First-principles data

* monoclinic BiZnO2Cl (P21/m): HSE06+D3 E_form -1.35 eV atom⁻¹
* NaLi4F5 (C2/m): DFT-PBE E_form -2.87 eV atom⁻¹
* tetragonal HfTaNi4 (P4/mmm): DFT-r2SCAN E_form -0.36 eV atom⁻¹
* YCl2F (P63/mmc): r2SCAN+rVV10 E_form -3.29 eV atom⁻¹
* Cs2RbMnCl6 (P-1): r2SCAN+rVV10 E_form -2.02 eV atom⁻¹
* Ta2Nb2Pd (Fmmm): DFT-r2SCAN E_form -0.13 eV atom⁻¹
* AgO (I41/a): DFT-r2SCAN E_form -0.15 eV atom⁻¹; vs experiment: AgO (P21/c): formation enthalpy -0.0629 eV/atom (298 K)
* monoclinic Li2Ba2Pt12Ga3 (C2/m), without spin polarization: DFT-r2SCAN E_form -0.64 eV atom⁻¹
* tetragonal Cs4PdAu4 (I4/mmm): DFT-PBE E_form -0.19 eV atom⁻¹
* W4SiB4 (Immm), no spin: DFT-PBE E_form -0.25 eV atom⁻¹
* Ti2Ni3Sn2 (P-4m2): DFT-PBE E_form -0.44 eV atom⁻¹
* rhombohedral Co2Ni2Be3Si (R-3m): DFT-r2SCAN E_form -0.46 eV atom⁻¹